Calculated properties

[HSE06 on r2SCAN+rVV10 geometries] a free-standing (110) film of 6 cation layers cut from tetragonal (P42/nmc) ZrO2, indexed on a 3.6 × 3.6 × 5.2 Å cell, with 2 HF taken up on each face per 26 Å² cell (remark: not checked against measurements; sensitive to the arrangement of H; the k-mesh can miss a band edge): mean ionization potential (IP) of the top and bottom surfaces = 8.31 eV, electron affinity averaged over both surfaces = 2.43 eV, calculated electronic band gap (counting any surface states) = 5.9 eV
[r2SCAN+rVV10] freestanding Hf0.5Zr0.5O2 membrane with (001) faces and 2 cation layers, derived from the polar oIII polymorph (Pca2_1), polarization along c, alternating Hf and Zr planes, 1 F⁻ adsorbed on the positive surface and as many O replaced by F on the negative surface per 26 Å² cell (remark: the same calculation in HSE06 missed its lab check; it may have no barrier to the lower form; only metastable; the k-mesh can miss a band edge): bulk-based ionization potential (IP) of the positive polar face = 7.77 eV, ionisation potential from the bulk valence band maximum at the negatively polarised face = 7.74 eV
[r2SCAN+rVV10] substrate-free HfO2 film 8 cation layers thick, cut parallel to the (001) plane of the antipolar Pbca crystal, indices in the a, b, c = 10.0, 5.2, 5.0 Å setting, adsorbate-free (remark: not checked against measurements; the k-mesh can miss a band edge): mean ionization potential (IP) of the top and bottom surfaces = 7.08 eV, electron affinity averaged over both surfaces = 3.05 eV, calculated electronic band gap (counting any surface states) = 4.0 eV
[one-shot HSE06 on r2SCAN+rVV10 orbitals and geometries] 4-cation-layer CeO2(110) slab (fluorite, Fm-3m) in vacuum, pristine surface (remark: not checked against measurements; the k-mesh can miss a band edge): mean ionization potential (IP) of the top and bottom surfaces = 5.79 eV
[one-shot HSE06 on r2SCAN+rVV10 orbitals and geometries] free-standing wurtzite (P6_3mc) AlN(11-20) slab with 10 cation layers, relaxed in-plane lattice parameters, as-cut surface areas, clean surfaces (remark: not checked against measurements; the k-mesh can miss a band edge): mean ionization potential (IP) of the top and bottom surfaces = 6.68 eV, electron affinity averaged over both surfaces = 2.25 eV, calculated electronic band gap (counting any surface states) = 4.4 eV